Formula & Space group & System & Method & Remark & Result \\
\hline
SnSi$_{2}$Ge$_{3}$ & #156 & - & DFT-PBEsol & - & electronic DOS in a window of about ±0.2 eV centered on the Fermi energy 0.056 states/eV per atom \\
Hg$_{2}$PbP$_{2}$ & #115 & at 3 GPa & DFT-PBE & - & electronic DOS in a window of about ±0.2 eV centered on the Fermi energy 0.456 states/eV per atom \\
La$_{2}$FeAlO$_{6}$ & #123 & at 4.5 GPa & DFT-PBE & - & electronic DOS in a window of about ±0.2 eV centered on the Fermi energy 0.265 states/eV per atom; electron spin polarization in an energy window around E$_{F}$ -57.60 % \\
PbCuOS & Pmmm & - & DFT-PBE & doubtful & electronic DOS in a window of about ±0.2 eV centered on the Fermi energy 0.395 states/eV per atom \\
Y$_{2}$Ag$_{2}$MgSn & #156 & - & DFT-PBEsol & - & electronic DOS in a window of about ±0.2 eV centered on the Fermi energy 0.860 states/eV per atom \\
CuAu-I-type MnPd & - & - & DFT (LDA) & not the ground state; doubtful & electronic DOS in a window of about ±0.2 eV centered on the Fermi energy 0.535 states/eV per atom \\
AuIn & #225 & - & DFT-PBE & - & electronic DOS in a window of about ±0.2 eV centered on the Fermi energy 0.359 states/eV per atom; E − E(P4/mmm) -73.93 meV atom⁻¹ \\
AgCoInPd$_3$ & P3m1 & - & LDA (VWN) & - & electronic DOS in a window of about ±0.2 eV centered on the Fermi energy 1.270 states/eV per atom; electron spin polarization in an energy window around E$_{F}$ -72.18 %; largest on-site spin moment 1.879 μB \\